DFT results

- wurtzite gallium nitride, Li incorporated on the Ga sublattice complexed with Ge incorporated on the Ga sublattice, in its lowest form at each charge: HSEsol (remark: not checked against measurements) P_min (q = -1, EF at VBM), lowest principal value of the elastic dipole tensor Pij (P > 0 for expansion) -1.5 eV, middle of the three eigenvalues of the elastic dipole P, charge state q = -1, Fermi level pinned at the VBM, P > 0 for expansion -1.2 eV, maximum eigenvalue of the elastic dipole tensor Pij for q = -1 and EF = E_VBM (positive = expansive) 1.0 eV
- monoclinic hafnium oxide, Ti incorporated on the Hf sublattice complexed with S incorporated on the O sublattice, in its lowest form at each charge: DD-r2SCAN (remark: the supercell may bias an open shell's anisotropy; not checked against measurements) P_min (q = -2, EF at VBM), lowest principal value of the elastic dipole tensor Pij (P > 0 for expansion) -1.2 eV, middle of the three eigenvalues of the elastic dipole P, charge state q = -2, Fermi level pinned at the VBM, P > 0 for expansion 12.3 eV, maximum eigenvalue of the elastic dipole tensor Pij for q = -2 and EF = E_VBM (positive = expansive) 22.4 eV
- rhombohedral lanthanum aluminate in No. 167, interstitial Ca, in the lowest form on its migration path: DFT-PBEsol (remark: rough, as the host's stress is far from linear; a rival form or path lies close; not checked against measurements) P_min (q = +2, EF at VBM), lowest principal value of the elastic dipole tensor Pij (P > 0 for expansion) 21.0 eV, middle of the three eigenvalues of the elastic dipole P, charge state q = +2, Fermi level pinned at the VBM, P > 0 for expansion 26.8 eV, maximum eigenvalue of the elastic dipole tensor Pij for q = +2 and EF = E_VBM (positive = expansive) 42.0 eV
- diamond cubic Si in Fd-3m, Pt on Si's site next to Sb on Si's site, in its lowest form at each charge: DFT-r2SCAN (remark: the spin is unsure) lowest eigenvalue of the elastic dipole tensor in charge state 0 (positive for lattice expansion) -1.1 eV, intermediate eigenvalue of the elastic dipole tensor in charge state 0 (positive for lattice expansion) 6.1 eV, elastic dipole tensor, max. principal value (q = 0, > 0 for expansion) 14.7 eV
- α-alumina, Si incorporated on the Al sublattice complexed with Hf incorporated on the Al sublattice, in its lowest form at each charge: DFT-HSE06 (remark: the pair may not be bound; not checked against measurements) P_min (q = +2, EF at VBM), lowest principal value of the elastic dipole tensor Pij (P > 0 for expansion) 7.6 eV, middle of the three eigenvalues of the elastic dipole P, charge state q = +2, Fermi level pinned at the VBM, P > 0 for expansion 10.4 eV, maximum eigenvalue of the elastic dipole tensor Pij for q = +2 and EF = E_VBM (positive = expansive) 22.9 eV
- wurtzite ZnO in P63mc, Li on Zn's site next to Li on Zn's site, in its lowest form at each charge: DFT-r2SCAN (remark: the pair may not be bound; not checked against measurements) P_min (q = -2, EF at VBM), lowest principal value of the elastic dipole tensor Pij (P > 0 for expansion) -7.1 eV, middle of the three eigenvalues of the elastic dipole P, charge state q = -2, Fermi level pinned at the VBM, P > 0 for expansion -6.9 eV, maximum eigenvalue of the elastic dipole tensor Pij for q = -2 and EF = E_VBM (positive = expansive) -6.4 eV
- 4H-silicon carbide, P incorporated on the C sublattice complexed with Mg incorporated on the Si sublattice, in its lowest form at each charge: DFT-r2SCAN (remark: not checked against measurements) P_min (q = -1, EF at VBM), lowest principal value of the elastic dipole tensor Pij (P > 0 for expansion) 21.2 eV, middle of the three eigenvalues of the elastic dipole P, charge state q = -1, Fermi level pinned at the VBM, P > 0 for expansion 28.0 eV, maximum eigenvalue of the elastic dipole tensor Pij for q = -1 and EF = E_VBM (positive = expansive) 28.0 eV
- bixbyite scandium oxide, N incorporated on the O sublattice complexed with Al incorporated on the Sc sublattice, in its lowest form at each charge: DFT-HSE06 (remark: the supercell may bias an open shell's anisotropy; not checked against measurements) P_min (q = +2, EF at VBM), lowest principal value of the elastic dipole tensor Pij (P > 0 for expansion) -8.0 eV, middle of the three eigenvalues of the elastic dipole P, charge state q = +2, Fermi level pinned at the VBM, P > 0 for expansion -0.6 eV, maximum eigenvalue of the elastic dipole tensor Pij for q = +2 and EF = E_VBM (positive = expansive) 7.5 eV
- Si2N2O in Cmc21, B on Si's site next to C on N's site, in its lowest form at each charge: DFT-r2SCAN (remark: not checked against measurements) lowest eigenvalue of the elastic dipole tensor in charge state 0 (positive for lattice expansion) -24.3 eV, intermediate eigenvalue of the elastic dipole tensor in charge state 0 (positive for lattice expansion) -5.1 eV, elastic dipole tensor, max. principal value (q = 0, > 0 for expansion) 3.3 eV
- wurtzite aluminum nitride in No. 186, Ti incorporated on the Al sublattice complexed with Ca incorporated on the Al sublattice, in its lowest form at each charge: DFT-HSE06 (remark: not checked against measurements) lowest eigenvalue of the elastic dipole tensor in charge state 0 (positive for lattice expansion) 14.0 eV, intermediate eigenvalue of the elastic dipole tensor in charge state 0 (positive for lattice expansion) 22.1 eV, elastic dipole tensor, max. principal value (q = 0, > 0 for expansion) 22.9 eV
- ordered Hf0.5Zr0.5O2 in No. 7, Hf vacancy defect complexed with Ta incorporated on the Hf sublattice, an ordered alloy, in its lowest form at each charge: DD-r2SCAN (remark: not checked against measurements) P_min (q = -1, EF at VBM), lowest principal value of the elastic dipole tensor Pij (P > 0 for expansion) -7.5 eV, middle of the three eigenvalues of the elastic dipole P, charge state q = -1, Fermi level pinned at the VBM, P > 0 for expansion 0.0 eV, maximum eigenvalue of the elastic dipole tensor Pij for q = -1 and EF = E_VBM (positive = expansive) 7.0 eV
- beta-Ga2O3 in C2/m, S on O's site next to a vacancy of O, in its lowest form at each charge: DD-r2SCAN (remark: the pair may not be bound; not checked against measurements) P_min (q = +4, EF at VBM), lowest principal value of the elastic dipole tensor Pij (P > 0 for expansion) 9.0 eV, middle of the three eigenvalues of the elastic dipole P, charge state q = +4, Fermi level pinned at the VBM, P > 0 for expansion 17.4 eV, maximum eigenvalue of the elastic dipole tensor Pij for q = +4 and EF = E_VBM (positive = expansive) 35.0 eV